orthorhombic Cd2ZnSe3 [Imm2], (010) face, 6.3-Å-thick slab / r²SCAN / surface formation energy: 0.42 J m⁻²